Computed values

DFT (PBEsol) gives Li2BiNbO6 (R3) an enthalpy of formation of -2.0 eV/atom.

MACE-MPA-0+D3(BJ) (machine-learned potential) gives BaO6PbSn2 (#8) an enthalpy of formation of -2.0 eV/atom.

DFT (PBE) predicts that Ag2AuBr3 (#164) (remark: doubtful: it includes the strain energy of another functional's geometry) has an enthalpy of formation of -0.2 eV/atom.

DFT (PBEsol) gives Al4CuRh (#123) an enthalpy of formation of -0.4 eV/atom.

PET-OMAD-S (machine-learned potential) gives delta-molybdenum mononitride (#186) (remark: doubtful: it includes the strain energy of another functional's geometry) an enthalpy of formation of -0.6 eV/atom. As measured, MoN (phase not stated) has a formation enthalpy of -17 kcal/mol.

DFT (PBE) predicts that AlCu2InO4 (#10) has an enthalpy of formation of -1.5 eV/atom.

WC predicts that LaNaO6Zr2 (#51) (Pmma order with 33% unlike pairs) (remark: doubtful: it includes the strain energy of another functional's geometry) has an enthalpy of formation of -3.4 eV/atom.

AM05 gives CoNiAl2 (P4/mmm) an enthalpy of formation of -0.6 eV/atom.

rSCAN gives CuAlTe2 (copper aluminium ditelluride) (#156) (remark: doubtful: it includes the strain energy of another functional's geometry) an enthalpy of formation of -0.3 eV/atom.

PBE+D3(BJ) gives AgLiTe (#216) an enthalpy of formation of -0.5 eV/atom.

DFT (PBEsol) gives LiNa5S6 (#38) an enthalpy of formation of -0.9 eV/atom.

LAK predicts that Cu7Ni (#65) (remark: doubtful: it includes the strain energy of another functional's geometry) has an enthalpy of formation of 0.0 eV/atom.

DFT (PBEsol) predicts that GeSi3W2 (#38) has an enthalpy of formation of -0.3 eV/atom.

DFT (r2SCAN) gives Cs2HgCl4 (caesium tetrachloromercurate) (#4) (remark: doubtful: it includes the strain energy of another functional's geometry) an enthalpy of formation of -1.7 eV/atom.

DFT (PBE) gives DyAl2 (dysprosium dialuminide) (#227) (remark: not the ground state) an enthalpy of formation of -0.5 eV/atom.

DFT (PBE) predicts that Ni12PbSn3 (#123) has an enthalpy of formation of -0.1 eV/atom.

DFT (PBE) gives NaPZn (#129) an enthalpy of formation of -0.4 eV/atom.

DFT (LDA) predicts that Al6S7 (P21/m) (remark: doubtful: it includes the strain energy of another functional's geometry) has an enthalpy of formation of -1.0 eV/atom.

DFT (PBE) predicts that Cu4InV (#186) has an enthalpy of formation of 0.1 eV/atom.

DFT (PBEsol) gives AsGa4N3 (#25) (remark: doubtful: it includes the strain energy of another functional's geometry) an enthalpy of formation of -0.3 eV/atom.

SevenNet-l3i5 (machine-learned potential) predicts that CdMg4O5 (#139) has an enthalpy of formation of -2.3 eV/atom.

rSCAN predicts that a two-dimensional crystal of GeSc2SeTe3 has an enthalpy of formation of -1.1 eV/atom.

DFT (LDA) predicts that RuIrNi2Al4 (R-3m) (remark: doubtful: it includes the strain energy of another functional's geometry) has an enthalpy of formation of -0.7 eV/atom.

DFT (r2SCAN) gives LaLuO3 (P21/m) an enthalpy of formation of -3.8 eV/atom.

MACE-MPA-0 (machine-learned potential) gives C4Nb3Ta3 (#156) an enthalpy of formation of -0.6 eV/atom.

SevenNet-0 (machine-learned potential) predicts that CaMnIrP2 (I-4m2) has an enthalpy of formation of -0.8 eV/atom.

PW91 gives CuHf (#221) (remark: doubtful: it includes the strain energy of another functional's geometry) an enthalpy of formation of -0.1 eV/atom.

revTPSS predicts that C2SiW (#160) (remark: doubtful: it includes the strain energy of another functional's geometry) has an enthalpy of formation of 0.3 eV/atom.

DFT (PBEsol) gives Sn2ZrTiO6 (Pmm2) an enthalpy of formation of -2.4 eV/atom.

MACE-MPA-0 (machine-learned potential) gives Bi2MgO6Sn (#123) an enthalpy of formation of -1.6 eV/atom.

rVV10 predicts that WRe3O12 (Pmm2) (remark: doubtful) has an enthalpy of formation of -1.8 eV/atom.

TPSS predicts that HfO6Sr2Zr (#123) (remark: doubtful: it includes the strain energy of another functional's geometry) has an enthalpy of formation of -3.4 eV/atom.